DFT results

Within DFT (r2SCAN), Sc$_2$HfIn (#123) is found to have a density of states N(E) averaged over approximately E$_F$ ± 0.4 eV of 0.917 states/eV per atom and a highest phonon frequency at q = 0 for the cell used in the calculation of 239.1 cm^-1.
Within hybrid DFT (HSE06), WC-type zirconium monotelluride is found to have a density of states N(E) averaged over approximately E$_F$ ± 0.4 eV of 0.160 states/eV per atom.
Within DFT (r2SCAN), TaPd$_2$Al (#65) is found to have a density of states N(E) averaged over approximately E$_F$ ± 0.4 eV of 0.571 states/eV per atom and a highest phonon frequency at q = 0 for the cell used in the calculation of 327.8 cm^-1.
Within r²SCAN+SOC, VZr$_3$Ti$_2$N$_6$ (#164) (fixed HfZr$_3$Ti$_2$N$_6$ cell) is found to have a density of states N(E) averaged over approximately E$_F$ ± 0.4 eV of 0.509 states/eV per atom.